Calculated properties

CdI2-type I<sub>2</sub>Mg in P-3m1, isolated sheet, thickness of 3 layers; rVV10; ionization energy 6.46 eV
HfZrN in Pmn21, (100) surface, 4.9 Å film; DFT-PBE; surface energy σ 2.18 J/m2
orthorhombic GePt, (001) facet, 9.3 Å thick layer; PET-OMAD-S (machine-learned potential); surface energy σ 1.28 J/m2
NbSeTe in P63mc, sheet, 3 layers; rev-vdW-DF2; DOS within ~0.2 eV of E<sub>F</sub> 1.026 states/eV per atom